According to HSE06 hybrid DFT, a threefold-coordinated Si atom (O_3≡Si•) near the interface of SiO2 on Si(001) (model 2) (2.6 Å into the amorphous SiO2 from interface 1, total charge 0, reaction: Si• + H2S → Si-SH + H) (remark: one path at one site in one model; the bonds that change differ from those named; the released atom ends up bonded, not free; an end point may not be fully relaxed; not checked against measurements) has a ΔE_FS vs. DB⁰ + H2S(g) of -0.06 eV.